Task: estimate the HSE06 on r²SCAN geometries result for Pd substituting for Si at an undissociated 60° dislocation in Si (Fd-3m) (Burgers vector 1/2⟨110⟩, line along ⟨110⟩, glide plane (111), core structure: glide set, with a 5/7 ring and its core atoms paired along the line, one defect per 15.4 Å of line) (remark: not checked against measurements).
Answer: lowest-formation-energy charge state in the dislocation core, EF at midgap 0.00 e, most stable charge state in the bulk with the Fermi level at mid-gap 0.00 e, bulk defect level (+2/+1) above Ev 0.07 eV, bulk defect level (+1/0) above Ev 0.36 eV and bulk defect level (0/-1) above Ev 0.87 eV

Q: What does HSE06 on r²SCAN geometries give for Ge_Si at the C-core 90° Shockley partial in the basal plane of SiC (P63mc) (4H polytype, Burgers vector 1/3⟨1-100⟩, line along ⟨11-20⟩, glide plane (0001), core structure: glide set, with the single-period reconstruction, one defect per 12.3 Å of line) (remark: not checked against measurements)?
A: The lowest-formation-energy charge state in the dislocation core, EF at midgap is 0.00 e and the most stable charge state in the bulk with the Fermi level at mid-gap is 0.00 e.

Q: What does HSE06 on r²SCAN geometries give for Mn_In substitutional defect at a 90° Shockley partial with P core in InP (F-43m) (Burgers vector 1/6⟨112⟩, line along ⟨110⟩, glide plane (111), core structure: glide set, with the double-period reconstruction, one defect per 16.7 Å of line) (remark: not checked against measurements)?
A: The lowest-formation-energy charge state in the dislocation core, EF at midgap is -1 e, the most stable charge state in the bulk with the Fermi level at mid-gap is -1 e and the bulk defect level (0/-1) above Ev is 0.11 eV.

Task: estimate the HSE06 on r²SCAN geometries result for B substituting for Al at the Al core of a 90° Shockley partial in AlAs (F-43m) (Burgers vector 1/6⟨112⟩, line along ⟨110⟩, glide plane (111), core structure: glide set, with the double-period reconstruction, one defect per 16.1 Å of line) (remark: not checked against measurements).
Answer: lowest-formation-energy charge state in the dislocation core, EF at midgap 0.00 e, most stable charge state in the bulk with the Fermi level at mid-gap 0.00 e and charge transition level ε(+2/0) at the dislocation core, relative to the bulk VBM 1.00 eV

Q: What does HSE06 on r²SCAN geometries give for substitutional Sc on the Al site at a pure-screw threading dislocation (b = c) in AlN (P63mc) (pure screw, b = [0001] along its own line, minimum-energy core found, single defect in a cell 10.0 Å long along the line) (remark: not checked against measurements)?
A: The lowest-formation-energy charge state in the dislocation core, EF at midgap is 0.00 e, the most stable charge state in the bulk with the Fermi level at mid-gap is 0.00 e, the charge transition level ε(0/-1) at the dislocation core, relative to the bulk VBM is 3.63 eV and the charge transition level ε(-1/-2) at the dislocation core, relative to the bulk VBM is 3.86 eV.

Q: What does r²SCAN+rVV10 on r²SCAN geometries give for an excess Ir atom in a SiC:H dielectric with 42% H (EF = E_CBM − Eg/2) (remark: not checked against measurements; the glass is a bond-switching model; no lower charge was tried)?
A: The most stable charge state is -1 e.

Task: estimate the HSE06 on r²SCAN geometries result for S_Sb substitutional defect at a 90° Shockley partial with Ga core in GaSb (F-43m) (Burgers vector 1/6⟨112⟩, line along ⟨110⟩, glide plane (111), core structure: glide set, with the double-period reconstruction, one defect per 17.3 Å of line) (remark: not checked against measurements; an electronic state is unsure).
Answer: lowest-formation-energy charge state in the dislocation core, EF at midgap 1 e and most stable charge state in the bulk with the Fermi level at mid-gap 1 e

Q: What does DD-PBE0 on r²SCAN geometries give for a single interstitial Ni atom in a-Al2SiO5 (EF = E_CBM − Eg/2) (remark: not checked against measurements; a learned potential made the glass)?
A: The most stable charge state is 2 e.

Task: estimate the r²SCAN result for a single interstitial Mo atom in a-MgAl2O4 (EF = E_CBM − Eg/2) (remark: not checked against measurements; a learned potential made the glass; a higher charge may be more stable).
Answer: most stable charge state 3 e

Task: estimate the HSE06 on r²SCAN geometries result for Cu_i at the mixed-type threading dislocation (b = a+c) in ZnO (P63mc) (1/3⟨11-23⟩(1-100) slip system, dislocation line along [0001], lowest-energy core configuration found, 1 defect per 10.4 Å of dislocation length) (remark: not checked against measurements).
Answer: lowest-formation-energy charge state in the dislocation core, EF at midgap 1 e and most stable charge state in the bulk with the Fermi level at mid-gap 1 e